Within HSE06, O_i near the a-HfO2/a-InGa3Zn2O8 interface (d = 0.0 Å from interface 2 into the a-HfO2, bonded to 2 O (charge +2), bonded to 2 Hf, 1 In and 1 Zn (charge -2)) (remark: one site in one model; its depth differs with its charge) is found to have a net spin polarization N↑ − N↓ in charge state +2 of 0.00 μB, a length of the shortest bond formed by the O atom, with O, in the +2 charge state of 1.403 Å and an IAO partial charge on O (charge state +2) of -0.07 e.
Within HSE06, a Ga dangling bond (backed by three N) with added NH2 near the interface of Al2O3 on Al0.25Ga0.75N(0001) (interface 1 (Al2O3 on Ga-polar Al0.25Ga0.75N(0001)), 0.8 Å into the Al0.25Ga0.75N) (remark: one site in one model; its depth differs with its charge) is found to have a net spin polarization N↑ − N↓ in charge state +1 of 1 μB and a Hirshfeld spin moment of the N atom carrying the most spin, charge state +1 of 0.66 μB.
Within HSE06, Ga vacancy near the pseudomorphic Al0.25Ga0.75N/GaN(0001) interface (6.1 Å from interface 2 into the Al0.25Ga0.75N facing the N-polar (000-1) face of GaN, bonded to 4 N) (remark: one site in one model; the defect moves or rebonds away from this site) is found to have a net spin polarization N↑ − N↓ in charge state +3 of 0.00 μB and a R_min(N-N) across the vacancy (charge +3) of 1.26 Å.
Within HSE06, C occupying one Si site near the interface between (1-100)-oriented 4H-SiC and its SiO2 overlayer (a-SiO2 side, 5.8 Å from interface 1, site with 4 O nearest neighbors) (remark: one site in one model; its depth differs with its charge) is found to have a net spin polarization N↑ − N↓ in charge state +1 of 1 μB, a d(C–O), shortest bond of the C atom, q = +1 of 1.264 Å, an IAO partial charge on C (charge state +1) of 0.83 e and a Hirshfeld spin moment of the O atom carrying the most spin, charge state +1 of 0.87 μB.